DFT results

compound; system; functional; remark; C 1s core-electron binding energy (CEBE) from the adsorbate-free substrate's vacuum level on a scale anchored to one measured line [eV]
a-SiO2 (4.1 OH/nm²); "C atom (in a molecule with no bond to the surface; bonded to 3 H and C; 3.2 Å above the adsorbate-free surface's top heavy atom; one of 2 alike) of intact adsorbed GaEt3, surface coverage 0.69 nm⁻²"; HSE06 ΔSCF on r2SCAN+rVV10 geometries; "its lab check passed, but had no case like this; one small patch, and a learned potential made the glass; the surface is metastable, as it has a lower form"; 289.29